Computed values

Task: estimate the DFT (PBE) result for Sc3InAl2N6 (Cm, No. 8) (+1.5% biaxial strain in the (001) plane, other dimensions held).
Answer: mean electron effective mass 0.50 m_e

Q: What does DFT (PBEsol) give for Sn2SbVO6 (Pmm2, No. 25)?
A: The net magnetic moment is 0.07 μB/atom.

Q: What does r2SCAN meta-GGA give for W3Re (Immm, No. 71) (+4.5% uniaxial strain along [001], other dimensions held) (remark: without LO-TO splitting)?
A: The highest zone-center phonon frequency is 176 cm-1.

Q: What does r2SCAN+D3(BJ) give for SiH (P-3m1) (-3% biaxial strain in the (0001) plane)?
A: The lowest optical phonon at the zone centre (negative if imaginary) is 421.4 cm⁻¹.